First-principles data

Crystal & Symmetry & Case & Method & Electronic density of states near the Fermi level (within about 0.4 eV) [states/eV per atom] \\
\hline
CaAl2Si2 & P63/mmc & Pb_Si defect, 1 in 12 & DFT (LDA) & 0.208 \\